Calculated properties

| Crystal | Symmetry | Case | Method | Surface energy [J/m2] |
|---|---|---|---|---|
| Mn<sub>2</sub>Fe<sub>5</sub>Al(01-12) surface | R-3m, rhombohedral | - | DFT (r2SCAN) | 2.07 |
| Ba2Ti11O24 | P1 | (010) surface | DFT (r2SCAN) | 0.82 |